DFT results

Q: What does r²SCAN give for BaAsO3 (Fm-3m)?
A: The conduction-band effective mass is 0.25 m₀.

Q: What does GGA-PBEsol give for TlVN2 (Fd-3m)?
A: The conduction-band effective mass is 0.22 m₀.

Q: What does HLE16 give for C20H18 (C2) (+2.4% isotropic strain within the (001) plane)?
A: The conduction-band effective mass is 4.52 m₀.

Task: estimate the GGA-PBEsol result for Mg2AsBiO6 (R3).
Answer: conduction-band effective mass 0.73 m₀

Q: What does rVV10 give for C16H4Cl4N4 (P-1) (pressurized to 1 GPa)?
A: The conduction-band effective mass is 2.19 m₀.

Task: estimate the GGA-PBEsol result for MgLaLuO4 (Aem2).
Answer: conduction-band effective mass 1.24 m₀

Q: What does r²SCAN give for RbPtO6I (P-31c)?
A: The conduction-band effective mass is 2.65 m₀.

Task: estimate the GGA-PBEsol result for Ag4Zn2TiGeTe8 (C2).
Answer: conduction-band effective mass 0.11 m₀